First-principles data

Q: What does PBEsol give for Sn3GeO8 (I-42m) (+1.2% biaxial strain in the (001) plane)?
A: The unit cell dimension a is 5.012 angstrom, the unit cell dimension c is 10.52 angstrom, the density ρ is 6.998 g cm⁻³, the ⟨dNN⟩ is 1.952 angstrom, the d_min(O–first shell) is 1.800 angstrom and the longest O bond length in the first coordination shell is 2.203 angstrom.

Task: estimate the PBEsol result for Ga5AlP6 (Cm).
Answer: unit cell dimension a 14.28 angstrom, lattice parameter b 3.839 angstrom, unit cell dimension c 9.167 angstrom, density ρ 3.857 g cm⁻³, ⟨dNN⟩ 2.353 angstrom and cell angle beta (conventional cell) 105.9 degrees

Q: What does PBEsol give for GeBi2Te4 (I-4m2)?
A: The unit cell dimension a is 6.134 angstrom, the unit cell dimension c is 12.05 angstrom, the density ρ is 7.331 g cm⁻³ and the ⟨dNN⟩ is 3.002 angstrom.
Experiment gives GeBi2Te4 (trigonal, R-3m) a density of 7.512 g/cm³ (calculated from X-ray cell).

Q: What does PBE give for SnMoO4 (Cmmm) (+1% biaxial strain in the (001) plane)?
A: The unit cell dimension a is 6.804 angstrom, the lattice parameter b is 6.824 angstrom, the unit cell dimension c is 3.201 angstrom, the density ρ is 6.226 g cm⁻³, the ⟨dNN⟩ is 2.056 angstrom and the d_min(Sn–first shell) is 2.100 angstrom.